VSe3 (P21/m) was studied in r²SCAN+rVV10, where its magnetic moment equals 0.00 μB/atom.
Within r²SCAN+U, MnPtAsO6 (C2/c) (at 300 K) is found to have a median speed (heat carriers along the worst direction) of 1.8 km/s and a median lifetime (heat carriers along the worst direction) of 15 ps.
Within r²SCAN+U and HSE06, Ca3Mo2O7 (Cc) is found to have a highest polar longitudinal frequency of 742 cm-1.
Within r²SCAN+rVV10 and r²SCAN, WMo2Te2Se4 (P3m1) is found to have a strongest infrared line of 242 cm-1, a strongest infrared line's intensity of 306 km/mol, a total infrared intensity of 415 km/mol and a highest polar longitudinal frequency of 347 cm-1.